At the DFT-r2SCAN level, the (10-11) surface of Au2NbVS4 (P-6m2) (ending in half a plane of S over Au, S and S) shows an E_vac − EF of 5.17 eV.

According to r2SCAN with HSE06 band edges, interstitial F in Mg2(SeO3)F2 (Pnma) has a PL FWHM (300 K, electron capture, initial charge 0) of 0.93 eV.

According to DFT-HSE06, ordered PtSe0.5S1.5 (C2/m) has a calculated bandgap in the monolayer limit of 2.30 eV.

According to DFT-r2SCAN, dilute-limit Ca incorporation in YCu2 (Imma) (remark: it replaces Y; with a chemical potential of -0.45 eV for the replaced atom) has an E_sol relative to the pure solute element of 0.10 eV.

At the r2SCAN+rVV10 with HSE06 band edges level, an In_Ba center in Ba3InSe4Br (I4/mcm) (site 8h at 0.15 0.65 0, in the growth that favours it most) (remark: further charges may be stable) shows a defect formation energy E^f for a mid-gap Fermi level of 0.48 eV.

According to DFT-r2SCAN, the (100) surface of Ca2MgAl2Si3O12 (P-1) (ending in 2 O (out of Si2O4) over Si2O2 (out of Si2O4) and O, from the bulk band edges) has an EA of 2.71 eV.

At the DFT-r2SCAN level, NiPt(001) surface (I41/amd) (top layer NiPt, then NiPt) shows a surface energy of 2.22 J/m^2.

At the DFT-HSE06 level, a Cl_F center in rhombohedral aluminum fluoride (remark: further charges may be stable) shows a PL FWHM (300 K, electron capture, initial charge +1) of 0.86 eV.

At the r2SCAN with HSE06 band edges level, a Sr_Ag center in La3AgSiS7 (P63) shows a (0/+) charge transition level above the VBM of 2.74 eV and a (0/+) charge transition level below the CBM of 0.06 eV.

At the r2SCAN+rVV10 level, GeSiS3(100) surface (P21/c) (top layer S, then Si, from the bulk band edges) shows an EA of 3.75 eV.

At the DFT-HSE06 level, the (010) surface of ZnNi4O5 (C2/m) (ending in ZnNi4O5 over ZnNi4O5, from the bulk band edges) shows an EA of 2.08 eV.

According to PBE0, the F_i-F_i complex in monoclinic zirconia (remark: F_i can rearrange into a lower defect) has an Eb (F_i (q = -1) + F_i (q = -1) → (F_i-F_i) (q = -2), positive = bound) of -0.09 eV.

According to DFT-r2SCAN, B1 calcium sulfide(110) surface (top layer half a layer of CaS, then CaS, from the bulk band edges) has an EA of 2.30 eV.

At the DFT-HSE06 level, the V_As-S_As complex in CuAu-I ordered In0.5Ga0.5As (P-4m2) (an ordered alloy) shows a (0/2+) charge transition level above the VBM of 0.59 eV and a (0/2+) charge transition level below the CBM of 0.04 eV.

At the DFT-r2SCAN level, Hf2NiP(10-1) surface (P21/m) (top layer NiP, then 2 Hf) shows a mean tensile surface stress (τ11 + τ22)/2 of 1.9 N/m.

According to DFT-HSE06, Ge on La's site next to interstitial O in hexagonal La2O3 (P-3m1) (remark: some electrons of Ge_La–O_i(-5) may be the host's own; the host may rearrange around Ge_La–O_i(-5)) has a net spin moment at charge -5 of 0 μ_B.